[GGA-PBEsol] La2NiPtO6 (C2/m), spins 120° spiral: largest atomic spin magnetic moment = 1.373 μ_B, magnetic energy difference E − E(FM start) = -7.826 meV per Ni atom